Within PBEsol on HSE06 geometries, Al on La's site next to a vacancy of O in hexagonal La2O3 [P-3m1] (charge -2, spin 1, on the O site with 4 La at a mean 2.39 Å, about C1 symmetry, nucleus: La with 7 O at 2.32 to 2.73 Å, 6.76 Å from the atom with the most spin) (remark: hardly checked against measurements for such a metal; the ground state is unsure; probably depends on the cell's size; the orbital term is left out, and may be large; the isotropic part lacks core polarization) is found to have an isotropic ¹³⁹La hyperfine coupling a of 16.4 MHz and an axial ¹³⁹La hyperfine coupling b (A∥ = a + 2b) of -0.33 MHz.